DFT results

With HSE06+SOC, we obtain for mobile electrons in YBiO₃ (Pnma) a maximum PF/τ at 300 K of 18 ×10¹⁰ W/(m K² s), a maximum PF/τ at 600 K of 32 ×10¹⁰ W/(m K² s) and a maximum PF/τ at 900 K of 39 ×10¹⁰ W/(m K² s).
Calculations on p-type conduction in In₂GaAlTe₄ (C2) with HSE06+SOC yield a maximum PF/τ at 300 K of 12 ×10¹⁰ W/(m K² s), a maximum PF/τ at 600 K of 29 ×10¹⁰ W/(m K² s) and a maximum PF/τ at 900 K of 51 ×10¹⁰ W/(m K² s).
Calculations on electrons in B2 RhAl (Pm-3m) with HSE06+SOC yield a maximum PF/τ at 300 K of 0.60 ×10¹⁰ W/(m K² s), a maximum PF/τ at 600 K of 2.4 ×10¹⁰ W/(m K² s) and a maximum PF/τ at 900 K of 6.4 ×10¹⁰ W/(m K² s).
Calculations on mobile electrons in Sr₃CaS₄ (Cmmm) with HSE06+SOC yield a maximum PF/τ at 300 K of 10 ×10¹⁰ W/(m K² s), a maximum PF/τ at 600 K of 29 ×10¹⁰ W/(m K² s) and a maximum PF/τ at 900 K of 53 ×10¹⁰ W/(m K² s).